RPBE predicts that near-interface regular In–O bond, a-Al2O3 on a-InGaZnO4 (3.3 Å into the amorphous InGaZnO4 from interface 2, total charge 0, reaction: In-O + HF → In-F + H-O) (remark: one path at one site in one model; not checked against measurements) has a formation energy of the final state from the neutral site and gas-phase HF of -0.02 eV.
PBE0-D3(BJ)//ωB97X-D3(BJ) gives the abstraction PtCl2(CO)2(g) + SiH3(g) → PtCl(CO)2(g) + SiH3Cl(g) (remark: the same calculation in ωB97M-V missed its lab check on transition metals' reaction enthalpies; strong spin-orbit coupling is left out) a 298 K reaction enthalpy of -126.7 kJ/mol.
rev-vdW-DF2 gives an ordered monolayer of the amine C12H27N (R-NH2 → RNH2*, R = dodecyl) on bare Mo(110) (remark: not checked against measurements; a small difference, which magnifies errors) an energy change per molecule added on taking the packing density from 3.58 to 4.09 per nm² (negative if energy is released) of -1.4 eV and an energy change per molecule added on taking the packing density from 4.09 to 4.77 per nm² (negative if energy is released) of -1.7 eV.
HISS predicts that oxygen vacancy in amorphous In–Ga–O (In:Ga = 1:1) (mean over sites, E_F = E_c, versus ½O2) (remark: a learned potential made the glass; not checked against measurements; some of its traps are shallow in r2SCAN, and may ionise in a larger cell) has a formation energy in charge state 0 of 4.05 eV.
r2SCAN+rVV10 gives the reaction O-H* + HfCp2Cl2 → O-Hf(C5H5)2Cl* + HCl (HfCp2Cl2 = dichlorobis(cyclopentadienyl)hafnium) on a-Ta2O5 (4.7 OH/nm²) (supercell area of 1.27 nm²) (remark: this method missed its lab check on barriers; one patch of a glass that a learned potential made; the slab has a lower form) an activation energy from the adsorbed state of 0.69 eV and an E_TS relative to the separated reactants of -0.78 eV.
r²SCAN gives a regular O atom near the interface of HfO2/SiO2 on Si(001) (1.3 Å into the amorphous SiO2 from interface 1, the upper (001) face of Si against SiO2, total charge +1, reaction: H in a bond of the channel → H on the interface's O) (remark: one path at one site in one model; not checked against measurements) a reverse barrier of 1.34 eV.
ωB97X-D3(BJ) gives gaseous GeHFCl⁺ (singlet, cation of: chlorofluorogermyl radical) a d(Ge–H) of 1.513 Å, a d(Ge–F) of 1.672 Å, a d(Ge–Cl) of 2.025 Å, a chlorine–germanium–fluorine angle of 115 °, a chlorine–germanium–hydrogen angle of 128 ° and a fluorine–germanium–hydrogen angle of 117 °.
transition-state theory on rev-vdW-DF2//r2SCAN+rVV10 (no better than guessing on published processes) gives the initial uptake of MoCl5 after the inhibitor 1-hexyne (100 Pa; a layer with a one-molecule gap in each cell wherever it stays) on bare Mo(110) surface versus an amorphous Si3N4 surface with 4.3 NH2 per nm² and 4.3 NH per nm² (precursor supplied at 10 Pa) (remark: this method missed its lab check on sticking probabilities; first steps on ideal surfaces, not a film's selectivity; one patch of a glass that a learned potential made; the limits are for a further step that takes 1 s or no time; the slab has a lower form; this approach missed its lab check on selectivity; uptake on Mo(110) is rough; uptake on Si3N4 may be too high) a lower bound on the orders of magnitude by which uptake is faster on Mo(110) than on Si3N4 at 550 °C of -6.9 and an upper limit of log10 of the uptake rate on Mo(110) over that on Si3N4 at 550 °C of -2.9.
ωB97M-V//ωB97X-D3(BJ) predicts that gaseous Hf(EtCp) (name: (ethylcyclopentadienyl)hafnium) (remark: a ground state's spin is unsure) has an anion relaxation energy (E_relaxed − E_neutral geometry) of -0.04 eV.
LAK + Landauer transport predicts that the Σ3 (112) symmetric tilt grain boundary about the [1-10] axis in CsCl-type NiAl, with Mg substituting for Ni (2.49 at/nm² of solute) (remark: the same calculation in r2SCAN missed its lab check on pure metals' clean boundaries; may not be converged) has a solute-induced increase in specific grain boundary resistance of 0.071 fΩ m², an AR of 0.377 fΩ m², an average electron reflection coefficient of 28.3 % and an areal Landauer conductance of 0.7496 ×10¹⁵ S/m².
HSE06 + one-dimensional multiphonon theory predicts that Tc on Ga's site in beta-Ga2O3 (C2/m) (on the Ga site with 6 O neighbours at a mean 2.00 Å, net spin 2 μB at charge +2 and 3 μB at charge +1) (remark: the host also self-traps holes; the repulsion is overstated; such values missed their lab check badly, and real capture can be far faster) has a direct nonradiative multiphonon hole capture cross section at T = 300 K, initial charge state +1 of 1.5e-20 cm², a direct nonradiative multiphonon hole capture cross section at T = 150 K, initial charge state +1 of 5.9e-22 cm², a direct nonradiative multiphonon hole capture cross section at T = 450 K, initial charge state +1 of 6.6e-20 cm², a nonradiative hole capture coefficient at 300 K, direct multiphonon emission, for a centre initially in charge state +1 of 9.4e-14 cm³/s and a local Arrhenius activation energy of the cross-section for capturing a hole at charge +1, near 300 K of 0.10 eV.
harmonic transition-state theory on rev-vdW-DF2 gives decomposition of adsorbed SiH3N(CH3)2 to adsorbed N(CH3)2 and adsorbed SiH3 on Co/Si-terminated CoSi(100) (remark: this method missed its lab check on barriers; it probably has a faster way to split) a log10(k_f/s⁻¹) at 200 °C of 2.3, a log10(k_f/s⁻¹) at 300 °C of 4.2, a log10(k_f/s⁻¹) at 400 °C of 5.5, a log10 of the reverse rate constant in s⁻¹ at 300 °C, per site at unit coverages of 3.9 and a log₁₀ of the surface reaction probability per collision from the gas phase at 300 °C of 0.0.
binary-encounter-Bethe (BEB) theory on Hartree-Fock orbitals with an ωB97M-V threshold predicts that gaseous SnH3Me (name: trihydrido(methyl)tin) (remark: not checked against measurements) has a Maxwellian electron-impact ionization rate coefficient at T_e = 2 eV of 2e-16 m³/s, a Maxwellian electron-impact ionization rate coefficient at T_e = 3 eV of 1.8e-15 m³/s, a Maxwellian electron-impact ionization rate coefficient at T_e = 5 eV of 1.2e-14 m³/s and a Maxwellian electron-impact ionization rate coefficient at T_e = 10 eV of 6.3e-14 m³/s.
ωB97M-V//PBE0-D3(BJ) gives the gas-phase reaction IrCl(CO)2 + H2 → IrH(CO)2 + HCl (remark: not checked against measurements) a ΔH_298K for the reaction of 101.0 kJ/mol, a Gibbs free energy of reaction at 298 K and 1 bar of 91 kJ/mol, a Gibbs free energy of reaction at 500 K and 1 bar of 84 kJ/mol and a Gibbs free energy of reaction at 700 K and 1 bar of 77 kJ/mol.
harmonic transition-state theory on r2SCAN+rVV10//rev-vdW-DF2 predicts that Mo(OH)(a) → Mo(a) + OH(a) on the (112) face of tetragonal MoSi2 terminated by Si (remark: the same calculation in rev-vdW-DF2 missed its lab check on barriers; the saddle is mainly another motion than the bond's breaking) has a log10(k_f/s⁻¹) at 200 °C of -1.5, a log10(k_f/s⁻¹) at 300 °C of 0.9, a log10(k_f/s⁻¹) at 400 °C of 2.6 and a log10 of the reverse rate constant in s⁻¹ at 300 °C, per site at unit coverages of 2.8.
r2SCAN+rVV10 gives the removal of one surface atom as InCl3(g) on InP(110) surface carrying 5.4 adsorbed chlorine atoms per nm², with no adsorbates beforehand (cell area 1.47 nm²) (remark: not checked against measurements; a rebuilt layer, which a real surface needn't reach; an upper bound) a removal energy at the easiest site found, with any ligands taken from the surface of 3.16 eV.
r²SCAN gives HfO2:Ti (Pca2₁, Ti on 6.25% of cation sites) (zero stress, single Hf30Ti2O64 SQS, homogeneous polarization switching via the tetragonal phase) (remark: not checked against measurements) a ferroelectric switching barrier of 73.4 meV per formula unit, an energy difference between the reversed and initial states at fixed dopant positions of 2.1 meV per formula unit and a P_s = ΔP/2 along the c axis of 51.5 μC/cm2.
r2SCAN-D4//ωB97X-D3(BJ) gives the gas-phase reaction e + CaF → Ca⁺ + F + 2e (remark: not checked against measurements) a thermodynamic threshold energy at 0 K of 11.72 eV.
RPBE predicts that Rh self-diffusion along the coincidence interface of Rh(111) with Si-terminated 3C-SiC(111) (4:3 lattice match, 30° rotation, strains of 0.7% and 0.7% in SiC) (remark: the same calculation in r2SCAN missed its lab check; an idealized interface; metastable, as the host can rebuild around the defect; may depend on the cell's width) has an energy of formation of a Rh self-interstitial of 2.85 eV.
LDA gives tetragonal (P42/nmc) ZrO2 with Si on 12.5% of the cation sites, with the dopants filling adjacent cation planes in turn, normal to the polar phase's c axis (stress-free, Zr28Si4O64 cell) (remark: the same calculation in r2SCAN+rVV10 missed its lab check) a tr(ε^S)/3 (static, relative) of 30.0, a smallest eigenvalue of the static ε_r tensor at zero strain change of 21.6, a second-largest principal static permittivity at constant strain of 33.7 and a largest principal static ε_r at constant strain of 34.6.
HSE06-D3(BJ)//r2SCAN+rVV10 predicts that the reaction AsH3(g) → AsH2* + H* (dissociative adsorption) at neighbouring atoms of two dimers in one row (bare Ge and bare Ge) on clean Ge(001)-2×1 (2.56 nm² cell) (remark: r2SCAN+rVV10 missed its lab check on barriers) has an activation barrier relative to the adsorbed state of 0.52 eV, an E_TS relative to separated reactants of -0.45 eV and a reverse barrier of 1.15 eV.
HSE predicts that Sn substituting for In, with H added, near the a-Al2O3/a-In3GaZn2O8 interface (d_int = 6.6 Å (in a-In3GaZn2O8, from interface #1)) (remark: one site in one model; not checked against measurements) has an E_bind (> 0 if bound) relative to interstitial H 5.3 Å into amorphous In3GaZn2O8, E_F at VBM (a-In3GaZn2O8) of -0.66 eV, an E_b (positive if bound) vs. interstitial H 5.3 Å into amorphous In3GaZn2O8, E_F at mid-gap of amorphous In3GaZn2O8 of -0.66 eV and a H dissociation energy to interstitial H 5.3 Å into a-In3GaZn2O8, E_F at the CBM of a-In3GaZn2O8 of -0.66 eV.
HSE06 ΔSCF on r2SCAN+rVV10 geometries gives an N atom (bonded to 2 C and Si, and to Hf of the surface) of intact adsorbed trimethyl(pyrrolidino)silane on amorphous HfO2 with 6.7 OH per nm² (coverage 0.84 per nm²) (remark: its lab check passed, but had no case like this; one small patch, and a learned potential made the glass) a binding energy E_b of the nitrogen 1s level with respect to the vacuum level of the surface without adsorbates (calibrated to one measured line) of 403.30 eV.
rev-vdW-DF2//r2SCAN+rVV10 gives the reaction H2(g) → H* + H* (dissociative adsorption) at the two atoms of one dimer (bare As and bare As) on clean GaAs(001)-c(4×4)β (the dimer is the middle one of its block, 1.28 nm² cell) (remark: r2SCAN+rVV10 missed its lab check on barriers; other bonds change too) a reverse barrier of 0.84 eV.
r2SCAN+rVV10 predicts that a Cl atom (in Cl3Hf; bonded to Hf; one of 3 alike) of reacted HfCl4 (split into Cl3Hf (on O) and Cl (on Si)) on dried amorphous SiO2, with strained, exposed Si and 1.4 free OH per nm² (coverage 0.69 per nm²) (remark: one small patch, and a learned potential made the glass; the surface is metastable, as it has a lower form; other products may be lower) has a d(Cl–Hf) of 2.31 Å and a vertical position with respect to the top non-H surface atom prior to adsorption of 2.4 Å.
BEEF-vdW on rescaled rev-vdW-DF2 geometries gives the Si_Ta antisite 3.3 Å below the Si-terminated TaSi2(10-12) surface (remark: the same calculation in rev-vdW-DF2 missed its lab check on pure metals; metastable, as a structure with a displaced host atom lies lower) an energy to replace one tantalum atom with silicon using the elemental solids as reservoirs of 3.57 eV and a segregation energy relative to the equivalent site 4.2 Å below the surface (negative if this site is favored) of -0.48 eV.
HSE predicts that wurtzite ZnO with Cd on 8.33% of the cation sites (stress-free, one quasi-random Zn44Cd4O48 cell) (remark: not checked against measurements) has a basal-plane static dielectric constant at fixed strain of 8.30 and a c-axis static dielectric constant, strain-clamped of 9.27.
r²SCAN predicts that an O vacancy in amorphous Ga-Zn oxide (Ga:Zn = 2:1) (168-atom sample no. 6) (remark: a learned potential made the glass; not checked against measurements; the RPA puts such levels lower in energy; corrected for the glass's own relaxation) has an E_c − E(+2/0), lowest-energy site for each charge state of 0.42 eV.
r²SCAN gives C on O's site next to W on In's site in bixbyite In2O3 (Ia-3) (charge +1, C1 symmetry, local vibrational mode: the highest of 2, mainly a stretch of W-C) (remark: its lab check passed, but had no case like this) a ¹²C→¹³C isotope shift of the harmonic frequency for the defect's C atom of -36.1 cm⁻¹.
ωB97M-V//ωB97X-D3(BJ) gives the gas-phase dissociation PEt3 → PEt2 + C2H5 (remark: not checked against measurements) a bond dissociation energy (BDE) at 0 K of 3.03 eV.
PBE0-D3(BJ)//ωB97X-D3(BJ) predicts that gaseous Nb(NtBu)(NEt2)3 (name: (tert-butylimido)tris(diethylamido)niobium (TBTDEN)) (remark: not checked against measurements) has an ionisation energy (vertical) of 6.73 eV, an adiabatic ionization energy of 6.52 eV, an EA_ad of -0.05 eV and an anion VDE of 0.71 eV.
PBE0-D3(BJ)//ωB97X-D3(BJ) gives the gas-phase dissociation Si(OtBu)2 → Si(OtBu) + OtBu (remark: not checked against measurements) a bond dissociation energy (BDE) at 0 K of 4.57 eV.